compound & case & method & remark & result \\
\hline
gallium impurity on the Si site at the C49 TiSi2(131)/Si(111) interface & incorporated dose: 1.3x10^14 at/cm2 & r²SCAN & an idealized interface; this method failed its lab check & electron Schottky barrier height 0.67 eV; hole Schottky barrier height 0.11 eV \\
P6_3/mmc MoS2(0001) contacted by Pm-3m ZrRh3(111) & - & r2SCAN+rVV10 with HSE06 band edges & this method failed a lab check: a barrier's change between two metals on one substrate & E_c − E_F at the interface 0.51 eV; E_F − E_v at the interface 0.93 eV \\
HfN on InGaP2(001) & - & r2SCAN with HSE06 band edges & this method failed a lab check: a barrier's change between two contacts on one III–V crystal; this method failed a lab check: a barrier's change between two nitrides or other such compounds on Si or Ge & E_c − E_F at the interface 0.92 eV; E_F − E_v at the interface 0.81 eV \\
Fe(110) in contact with polar orthorhombic hafnia-structured HfO2(210) & - & r2SCAN+rVV10 with HSE06 band edges & - & E_c − E_F at the interface 2.28 eV \\